First-principles data

1. silicon, Se–vacancy complex (SeSi–VSi), charge +1, spin 1/2, about Cs symmetry, nucleus: Si with 4 Si at 2.35 to 2.36 Å, 3.83 Å from the atom with the most spin, mean of 2 alike: PBEsol on HSE06 geometries net spin on the atom (in its Voronoi cell) 0.035 electrons